DFT results

When a surface Zn atom (bonded to 3 O, and to S of the adsorbate; 0.1 Å above the adsorbate-free surface's top heavy atom; Zn-O 1.96 to 2.09 Å, Zn-adsorbate S 2.34 Å) beside reacted H2S (split into SH (on Zn) and H (on O)) on bare wurtzite ZnO(10-10) (coverage 0.75 per nm²) is calculated with PBEsol ΔSCF on r2SCAN+rVV10 geometries (remark: its lab check passed, but had no case like this; its calibration, in a metal, may not carry over; other products may be lower), the Zn 2p3/2 BE (vs. E_vac of the adsorbate-free surface, one-point calibration to experiment) is 1026.82 eV.